Calculated properties

When the Ti-Ru-Al compound TiRuAl2 in F-43m, #216 is calculated with vdW-DF-C09, the computed energy band gap is 0.53 eV.
When BaSrO4 in C2/m (at 4 GPa) is calculated with HSE06 hybrid DFT, the computed energy band gap is 4.29 eV.
We ran r2SCAN meta-GGA on the Nb-Cr compound Nb8Cr in I4/mmm, #139 and found that its computed energy band gap is 0.00 eV.
When CsTlPdSe2 in Imm2 is calculated with HSE06 hybrid DFT, the computed energy band gap is 1.29 eV.